Within r2SCAN+rVV10 on rev-vdW-DF2 geometries, an ordered monolayer of the carboxylic acid C13H26O2 (R-COOH → RCOO* + ½ H2, R = dodecyl) on pristine (110) facet of W (remark: not checked against measurements; a small difference, which magnifies errors; at one density or more, a carboxylate has bent over, and binds through its carbon too; at one density or more, a packing with broken molecules is lower, so the layer may not last) is found to have a reaction energy per additional molecule as coverage goes from 3.54 to 4.04 nm⁻² (negative if favourable) of -1.8 eV. Within r2SCAN with HSE06 band edges, a Ti_i center in ordered In0.125Al0.875N in Cm, No. 8 (ordered alloy, Ti chemical potential of -3.77 eV with respect to elemental titanium) (remark: a lower state may be missing; an unsure finite-size correction; not checked against measurements) is found to have a defect formation energy ΔHD,q (q = +4, EF = EV) of -0.52 eV, a defect formation energy ΔHD,q (q = +3, EF = EV) of 0.48 eV and a ΔHf (EF = E_VBM + Eg/2) of 7.28 eV. The ligand transfer Cl* + Zn(C2H5)2 → C2H5* + ZnCl(C2H5), which hands C2H5 to a top Cu atom (originally bonded to 4 Cl) on CuCl2(001) (simulation cell with a 1.67 nm² cross-section parallel to the surface) was studied in r2SCAN+rVV10 (remark: not checked against measurements; a lower magnetic state may exist), where its reaction energy with products still adsorbed, relative to the separated reactants equals -0.79 eV and its ΔE_rxn (separated reactants → separated products, lowest-energy surface configuration found) equals -0.43 eV. Within r2SCAN+rVV10, one Cr atom on suspended single-layer 1H-MoSe2 with a vacancy cluster of one Mo plus three nearest-neighbour Se atoms, cut from the top face (adsorbed from above, 77-atom sheet supercell) is found to have a HOMO energy referenced to vacuum at the atom-bearing face of -5.42 eV and a lowest unoccupied eigenvalue aligned to the electrostatic vacuum potential on the atom's side of -4.95 eV. AlN in the zinc blende structure with beryllium occupying 8.33% of the cation sites and oxygen 8.33% of the anion sites (zero pressure, one Al44Be4N44O4 SQS) was studied in r2SCAN+rVV10, where its cell volume divided by the number of cation sites equals 20.39 Å3. Within harmonic transition-state theory on rev-vdW-DF2, the reaction NH3* + Cl* → NH2* + HCl* on Rh(111) precovered with 4.0 Cl per nm² (1.01 nm² of surface per periodic cell) (remark: this method missed its lab check on clean surfaces' barriers; only an estimate, as no saddle converged) is found to have a log10 of the site-normalized forward rate constant in s⁻¹ at unit coverages, 200 °C of -3.3, a log10 of the site-normalized forward rate constant in s⁻¹ at unit coverages, 300 °C of -0.5 and a log10 of the site-normalized forward rate constant in s⁻¹ at unit coverages, 400 °C of 1.5. HfCl4/Si(100)-(2×1) with NH2 and H on opposite ends of each dimer and every NH2 on the same side of the row (undissociated, 0.85 molecules/nm²) was studied in r2SCAN+rVV10 (remark: not checked against measurements), where its E_ads (negative for stable adsorption) equals -1.83 eV. TiO2(110) (rutile, initially clean) + 1.7 HCl(ads) per nm² (simulation cell with a 1.15 nm² cross-section parallel to the surface) was studied in r2SCAN+rVV10 (remark: sensitive to the slab's thickness), where its mean Bader charge before modification of surface Ti bonded to 1 Cl of the added atoms equals 2.33 e, its mean net atomic charge (Bader) after modification, surface Ti with 1 added Cl neighbors equals 2.32 e, its ⟨d(Ti–O)⟩ of the intact back bonds before modification for surface Ti bonded to 1 of the added Cl atoms equals 1.911 angstrom and its ⟨d(Ti–O)⟩ of the intact back bonds after modification for surface Ti bonded to 1 of the added Cl atoms equals 1.994 angstrom.